First-principles data

compound, symmetry, system, method, result
HfSiO₄, No. 216, "substitutional silver impurity at the silicon site, 1-in-4 replacement", DFT-PBE, energy of substitution 11.98 eV
L12 Pd₃Au, -, -, DFT-r2SCAN, calculated density 13.78 g cm⁻³; mean nearest-neighbour distance 2.802 Å; a-axis length 3.962 Å; avg. distance from Au to its 12 NNs 2.802 Å; avg. distance from Pd to its 12 NNs 2.802 Å